Task: estimate the r2SCAN+U result for FeClF2 (C2221).
Answer: density 3.65 g/cm³ and energy above competing phases 67 meV/atom

Q: What does HSEsol give for Tl$_3$BrF$_2$ (P4mm)?
A: The net magnetic moment is 0.00 μB per atom.

Q: What does GGA-PBE give for La$_2$ScAlO$_6$ (Fm-3m)?
A: The formation energy is -3.31 eV per atom.

Q: What does r2SCAN+U give for LiFeO$_2$ (P6$_3$mc)?
A: The net magnetic moment is 0.00 μB per atom.

Task: estimate the r²SCAN result for Tl$_3$AsO$_4$ (P6$_3$).
Answer: formation energy -1.19 eV per atom

Task: estimate the GGA-PBE result for La$_4$Ni$_3$Zn$_5$ (Pm).
Answer: formation energy -0.37 eV per atom

Task: estimate the r2SCAN+rVV10 result for LiMnScSe$_3$ (P6$_3$22).
Answer: spin polarisation of a current along its best direction 0.0 %, largest altermagnetic splitting 0.00 eV, mean altermagnetic splitting 0.000 eV and lead of the best altermagnetic order over the best other -4.5 meV per magnetic atom

Q: What does GGA-PBEsol give for NiPt$_3$ (P4/mmm)?
A: The volume is 13.9 Å³ per atom.